Crystal	Symmetry	Functional	Cell volume per atom [Å^3/atom]
Nb1 Se6 Sn2	C2/m	DFT (LDA)	23.6